Computed values

Task: estimate the PBEsol ΔSCF on r2SCAN+rVV10 geometries result for a surface Hf atom (bonded to 6 O, and to N of the adsorbate; 1.9 Å below the adsorbate-free surface's top heavy atom) beside reacted Hf(NEtMe)4 (turned into C12H33HfN4 (with H from the slab, on Hf and O)) on hydroxylated monoclinic (-111) HfO2 with surface densities of 2.3 × 10¹⁴ cm⁻² terminal OH, 2.3 × 10¹⁴ cm⁻² bridging OH and 2.3 × 10¹⁴ cm⁻² H2O (adsorbed at a surface density of 0.76 × 10¹⁴ per cm²) (remark: its lab check passed, but had no case like this; its calibration, in a metal, may not carry over; other products may be lower; less sure for a transition metal in a compound).
Answer: BE(Hf 4f7/2) relative to E_vac of the surface prior to adsorption (single-line experimental calibration) 20.55 eV